DFT results

formula & space group & case & functional & remark & result \\
\hline
InGaZnO4 & P2/m & Ga on Zn's site, Ga and Zn ordered in rows, charge +1, atom: Zn with 5 O at 1.95 to 2.42 Å, 3.3 Å from the defect & PBEsol ΔSCF on r2SCAN geometries & such values missed their lab check, which had only other elements & Zn 2p core-level shift (CLS) referenced to the ideal bulk crystal 0.43 eV \\
Cl/Si(100)-(2×1) with Cl-Si-Si-Cl dimers & - & etch step (*Si)2(*SiCl)SiCl + HF(g) → (*Si)2SiClF + *SiHCl (HF breaking the Si-Si dimer bond), A_cell = 1.18 nm² & r2SCAN+rVV10 & not checked against measurements & energy change on adsorption of the intact reactant (negative if bound) -0.17 eV; ΔE_rxn from isolated reactants to product -0.61 eV \\
gas-phase dissociative ionization e⁻ + AsH2Et → AsH2 + C2H5⁺ + 2 e⁻ & - & - & CCSD(T)//ωB97X-D3(BJ) & not checked against measurements & thermodynamic energy threshold E_thr at 0 K 10.63 eV \\
alpha-quartz GeO₂ & No. 152 & diffusion of the Cl_O-v_O complex, path: the lowest for long-range travel along one line, charge +1 & GGA-PBEsol & not checked against measurements & barrier height for migration 3.05 eV \\
gas-phase dissociative electron attachment e⁻ + MoCpBr2 → MoCpBr + Br⁻ & - & - & B2GP-PLYP-D3(BJ)//ωB97X-D3(BJ) & not checked against measurements & thermodynamic energy threshold E_thr at 0 K 0.07 eV \\
free-standing monolayer 1H-MoS₂ with a 21.8°, S-S-bonded 5-7 tilt boundary and one adsorbed Cr atom & - & as-landed position, N_sheet = 120 with PBC & r2SCAN+rVV10 & the cell has a second, opposite boundary & ε_HOMO relative to E_vac on the atom's side -5.50 eV; lowest unoccupied eigenvalue aligned to the electrostatic vacuum potential on the atom's side -5.43 eV \\
organosilicate glass (SiCOH) with CH3/Si = 1 (Si₂₂C₂₂O₃₃H₆₆ model) & - & one HCl molecule & transition-state theory on r2SCAN on r2SCAN+rVV10 geometries & not checked against measurements; the glass is a bond-switching model; may hold only below about 10^5 Pa; uncertain by an order of magnitude or more; a real film may be far more permeable; in some cells a lower path may be missing, or the top is approximate, as no saddle converged, or one of the path's saddles is unconfirmed, so the barrier may be too low & log10 P (P in mol m⁻¹ s⁻¹ Pa⁻¹, dilute gas, 25 °C, median of 5 cells) -20.0 \\
amorphous multicomponent oxide with In, Ga and Zn cations in a mole ratio of 3:1:2 & - & In atom (with a share of the trapped electrons; neighbours O at 2.16, 2.16, 2.21, 2.29 and 2.29 Å; nearest metal In at 2.96 Å; 1.89 Å from the defect) at an O vacancy (charge 0; the missing O was bonded to 2 In and 1 Ga; nearest metals In at 1.7 Å, In at 1.9 Å, Ga at 2.3 Å, In at 3.3 Å and In at 3.7 Å) & r2SCAN ΔSCF & not checked against measurements; a learned potential made the glass; it may ionize in a larger cell & In 3d binding energy relative to the average for indium in the defect-free film -0.76 eV \\